Simulation summary

Crystal; Symmetry; Method; Formation energy from the elements [eV atom⁻¹]; experiment
Bi₄VTe₇; P3̄m1; r²SCAN+rVV10; -0.31; -
Lu₄NiGa₁₂; Im3̄m; r2SCAN; -0.54; -
vanadium(III) oxyfluoride; C2; r²SCAN+U; -2.84; -
Ag₂ZnBi; P4/mmm; r2SCAN; 0.11; -
Ce₄SiBr₆; Pbam; r²SCAN+U; -1.90; -
K2TcF6; P42/mnm; r2SCAN; -2.83; -
TiAlGe; P4/nmm; r2SCAN; -0.45; -
Fr₂Rb₂CdSb₂; R3̄m; r²SCAN+rVV10; -0.51; -
Ti₃Ta₂B₆; Cmmm; r2SCAN; -0.96; -
MnNi₆Sn; P6̄m2; r2SCAN; -0.11; -
K₂CuSbCl₆; P1; r²SCAN+rVV10; -1.48; -
Au₄AtCl₃; Cmm2; r²SCAN+rVV10; -0.20; -
K₃Ba₂PaS₆; C2/m; r²SCAN+rVV10; -2.00; -
CsPbHgBr₃; C2/m; r²SCAN+rVV10; -1.15; -
C₄H₁₂N₂O₉SU; C2/m; r²SCAN+rVV10; -0.87; -
Ba₂Pd₈As; Amm2; r2SCAN; -0.56; -
Ba₄TaP₄; P4₂/nmc; r²SCAN+rVV10; -1.16; -
Mo₃Ni₂Pt₄; C2/m; r2SCAN; -0.21; -
Hf6InSn; Pm-3; r2SCAN; -0.19; -
RbK₂PdF₅; P4/mbm; r2SCAN; -2.50; -
ZrNiAl; P6̄2c; r2SCAN; -0.68; -
ThCr₂B₆; Immm; r2SCAN; -0.56; -
Ir₂Zn₃Sn₂; P6₃/mmc; r2SCAN; -0.28; -
rock-salt cesium iodide; -; r²SCAN+rVV10; -1.76; CsI (B2, Pm-3m): formation enthalpy = -346.6 kJ/mol, or -1.796 eV/atom (298.15 K)